Relaxed structures from a DFT study of the reaction SiH3N(CH3)2* → SiH2N(CH3)2* + H* on Si-terminated PtSi(011) (axes b < a < c) precovered with 3.8 CH3 per nm²

They can include metastable forms and reference structures, such as a clean host or a free molecule. Learned potentials proposed many of the starting structures, and made any amorphous part.

A slab (C6H18Pt48Si48), relaxed in rev-vdW-DF2 with the first 48 atoms held:
120
Lattice="13.2958 0 0 -5.9615 11.8844 0 0 0 25" pbc="T T F"
Si 6.135 1.099 6
Si 12.101 1.52 6
Si 1.321 4.07 6
Si 7.286 4.491 6
Si -3.494 7.041 6
Si 2.472 7.462 6
Si 4.988 10.012 6
Si -2.342 10.433 6
Pt 3.877 0.831 6.859
Pt 8.06 2.352 6.859
Pt -0.938 3.802 6.859
Pt 3.245 5.323 6.859
Pt 7.544 6.773 6.859
Pt -1.569 8.294 6.859
Pt 2.729 9.744 6.859
Pt 6.912 11.265 6.859
Pt 10.164 0.376 7.21
Pt 1.167 1.826 7.21
Pt 5.35 3.347 7.21
Pt 9.648 4.797 7.21
Pt 0.535 6.318 7.21
Pt 4.834 7.768 7.21
Pt -4.279 9.289 7.21
Pt 0.019 10.739 7.21
Si 7.906 0.108 8.069
Si 10.422 2.658 8.069
Si 3.091 3.079 8.069
Si 5.607 5.629 8.069
Si -1.723 6.051 8.069
Si 0.793 8.601 8.069
Si 6.758 9.022 8.069
Si -4.021 11.572 8.069
Si 4.608 0.151 9.099
Si 7.124 2.701 9.099
Si -0.206 3.122 9.099
Si 2.31 5.672 9.099
Si 8.275 6.093 9.099
Si -2.505 8.643 9.099
Si 3.461 9.065 9.099
Si 5.977 11.615 9.099
Pt 0.567 0.984 9.958
Pt 4.866 2.433 9.958
Pt 9.049 3.955 9.958
Pt 0.051 5.405 9.958
Pt 4.234 6.926 9.958
Pt 8.533 8.376 9.958
Pt -0.58 9.897 9.958
Pt 3.719 11.347 9.958
Pt 6.941 0.475 10.266
Pt 11.181 1.957 10.265
Pt 2.133 3.437 10.258
Pt 6.369 4.931 10.27
Pt -2.691 6.415 10.265
Pt 1.554 7.9 10.264
Pt 5.79 9.387 10.271
Pt -3.267 10.878 10.257
Si 2.84 1.294 11.125
Si 8.937 1.646 11.076
Si -1.968 4.271 11.071
Si 4.134 4.595 11.095
Si 6.515 7.243 11.085
Si -0.69 7.587 11.076
Si 1.705 10.212 11.081
Si 7.79 10.559 11.116
Si -0.453 1.196 12.279
Si 5.502 1.625 12.288
Si 8.026 4.164 12.3
Si 0.675 4.606 12.294
Si 3.226 7.139 12.294
Si 9.177 7.559 12.285
Si -1.581 10.113 12.301
Si 4.377 10.53 12.307
Pt 10.496 0.957 13.044
Pt 1.512 2.418 13.03
Pt -3.919 9.87 13.024
Pt 0.401 11.303 13.048
Pt -1.277 3.372 13.147
Pt 5.694 3.931 13.096
Pt 10.008 5.359 13.061
Pt 0.877 6.904 13.061
Pt 5.21 8.331 13.076
Pt 3.562 0.399 13.207
Pt 7.815 1.874 13.151
Pt 2.996 4.845 13.155
Pt 7.229 6.35 13.171
Pt -1.807 7.808 13.155
Pt 2.416 9.313 13.161
Pt 6.676 10.804 13.213
Si 9.755 3.115 14.132
Si -1.025 5.67 14.128
Si 4.954 6.087 14.133
Si 7.478 8.655 14.128
Si 0.138 9.063 14.126
Si 2.653 11.617 14.13
Si 1.277 0.153 14.162
Si 3.783 2.693 14.154
C 9.369 3.322 15.967
C -0.67 5.423 15.971
C 4.533 6.229 15.966
C 7.888 8.471 15.96
C -0.27 9.303 15.953
H -1.127 9.986 16.045
C 2.991 11.382 15.979
H 8.515 4.005 16.086
H 3.613 6.819 16.094
H 8.684 7.723 16.093
H -0.306 4.403 16.16
H 3.164 10.32 16.209
H 9.846 0.065 16.275
H 0.101 6.132 16.305
H 9.111 2.356 16.424
H 4.374 5.225 16.387
H -0.529 8.346 16.429
H 8.236 9.438 16.352
H 10.239 3.743 16.492
H 5.35 6.722 16.512
H 7.001 8.155 16.527
H 0.59 9.743 16.479
H -1.588 5.591 16.555
H 2.126 11.738 16.561
